Computed values

1. Sc<sub>2</sub>PtSn (#123), (110)-oriented surface, slab thickness = 9.3 Å: r2SCAN electron work function 3.76 eV